## β-Ga2O3, Os atom occupying a Ga lattice site (Os_Ga), charge +2, spin 3/2, on the Ga site with 6 O at a mean 2.00 Å, about Cs symmetry, nucleus: Ga with 6 O at 1.90 to 2.19 Å, 3.17 Å from the atom with the most spin, mean of 2 alike
PBEsol on HSE06 geometries results
remark: the isotropic part lacks core polarization
isotropic ⁶⁹Ga hyperfine coupling a: 32.7 MHz
axial ⁶⁹Ga hyperfine coupling b (A∥ = a + 2b): 1.40 MHz

## Si on Hf's site near the interface of HfO2/SiO2 on Si(001), 0.1 Å into the amorphous SiO2 from interface 3, the second interface of SiO2 with HfO2, at a site bonded to 7 O
HSE06 results
remark: one site in one model
net spin moment (charge state 0): 0.00 μB
length of the Si atom's shortest bond, to O (charge state 0): 1.696 Å
intrinsic atomic orbital (IAO) charge of the Si atom (charge state 0): 1.71 e

## RuCp2 adsorbed on fluorinated wurtzite ZnO(0001), with 5.6 bridging F per nm², coverage 0.92 per nm², intact
ωB97M-V//r2SCAN+rVV10 results
remark: not checked against measurements; the slab has an unscreened polarization field; a bond of the surface opens
adsorption energy (negative if bound): -1.25 eV

## amorphous In-Ga-Zn oxide (In:Ga:Zn = 1:3:6), O atom (bonded to 2 In and 2 Zn; 3.51 Å from the defect) at interstitial H (charge -1; as a hydroxyl; nearest metals Zn at 2.5 Å, Zn at 2.6 Å, In at 2.7 Å, In at 2.8 Å and In at 3.1 Å)
LAK on r2SCAN geometries results
remark: such values missed their lab check; a learned potential made the glass; metals trap two of the electrons, and in HSE06 such forms are almost never as stable as charge +1
quadrupole coupling C_Q of ¹⁷O: 3.16 MHz

## amorphous oxide of In and Zn in the atomic ratio 1:1, O atom (bonded to 1 In and 3 Zn; 2.95 Å from the defect) at an O vacancy holding one H (charge -1; as H on metal; the missing O was bonded to 1 In and 2 Zn; nearest metals Zn at 1.7 Å, Zn at 1.9 Å, In at 2.1 Å, Zn at 3.3 Å and Zn at 3.5 Å)
r²SCAN results
remark: not checked against measurements; a learned potential made the glass; it may ionize in a larger cell; metals trap two of the electrons, and in HSE06 such forms are almost never as stable as charge +1; without the cell's charged background, about 0.2 eV higher per unit of positive charge; with the core hole its sign may differ
initial-state O 1s binding-energy shift (relative to its element's mean in the defect-free film): 0.02 eV
initial-state O 1s binding-energy shift (relative to the same atom without the defect): 0.21 eV

## AbC BaC-stacked antiparallel heterobilayer of CdI2-type ZnBr2 (top) and HfSe2 (bottom), sites lettered from the bottom, anions in capitals, strained to a common lattice
rev-vdW-DF2 with spin-orbit coupling results
remark: not checked against measurements
calculated band gap: 0.31 eV

## bare tetragonal SrTiO3(001), SrO-ended, ordered monolayer of the alcohol C8H18O (R-OH → RO* + H*, R = octyl, H* on a surface anion), 3.3 molecules per nm², 1 per cell
rev-vdW-DF2 results
number of gauche bonds in the tails: 0 per cell
mean number of bonds to the surface: 2 per molecule
mean bond length from the molecule's O to the surface's Sr: 2.56 Å

## gaseous Y(OAc)3, name: tris(acetato)yttrium
G0W0@ωB97X-D3(BJ)//ωB97X-D3(BJ) results
remark: not checked against measurements
binding energy of occupied level 1 (counted from the highest, with levels of like energy grouped): 11.0 eV
binding energy of occupied level 2 (counted from the highest, with levels of like energy grouped): 11.3 eV
binding energy of occupied level 3 (counted from the highest, with levels of like energy grouped): 11.5 eV
binding energy of occupied level 4 (counted from the highest, with levels of like energy grouped): 12.0 eV
binding energy of occupied level 5 (counted from the highest, with levels of like energy grouped): 14.0 eV
binding energy of occupied level 6 (counted from the highest, with levels of like energy grouped): 14.6 eV